Calculated properties

* B20 osmium monosilicide: HSE06 hybrid DFT calculated bandgap energy 1.14 eV; vs measured: band gap 0.34 eV (cubic)
* NaLiPbSnBi6 (R3m): r2SCAN+rVV10 calculated bandgap energy 0.00 eV
* Cs2Hg2Sb4SnZn (P3m1, no. 156): HSE06 hybrid DFT calculated bandgap energy 0.00 eV
* Be2CuGaTe4 (I-42m, no. 121): HSE06 hybrid DFT calculated bandgap energy 1.62 eV
* CsN2V (Fd-3m, no. 227): HSE06 hybrid DFT calculated bandgap energy 1.26 eV
* Al4Ge3O12 (Pnma, no. 62): HSE06 hybrid DFT calculated bandgap energy 5.61 eV
* Br3Cl3INb3Te (P-3m1, no. 164): DD-r2SCANH with spin-orbit coupling calculated bandgap energy 1.88 eV
* Ba12Hf6Zr5TiO36 (C2/m): HSE06 hybrid DFT calculated bandgap energy 4.39 eV